Computed values

(111) cleavage with Cu replacing Al atoms at the fracture plane in Al (No. 225) (copper sheet concentration 3.63/nm², equivalent to 1 in every 4 primitive planar cells, neutral supercell, split at an interlayer distance of 2.30 Å) was studied in RPBE on rescaled r2SCAN geometries (remark: the same calculation in r2SCAN missed its lab check), where its E_seg per Cu atom (bulk → relaxed cleavage surface, negative values weaken cohesion) equals 0.02 eV and its relative change in relaxed cleavage energy compared with the pristine crystal equals 0.9 %.
(0001) cleavage with Cu replacing Co atoms at the fracture plane in Co (No. 194) (copper sheet concentration 4.78/nm², equivalent to 1 in every 4 primitive planar cells, neutral supercell, split at an interlayer distance of 1.98 Å) was studied in GGA-PBEsol (remark: this method missed its lab check), where its E_seg per Cu atom (bulk → relaxed cleavage surface, negative values weaken cohesion) equals -0.42 eV and its relative change in relaxed cleavage energy compared with the pristine crystal equals -6.3 %.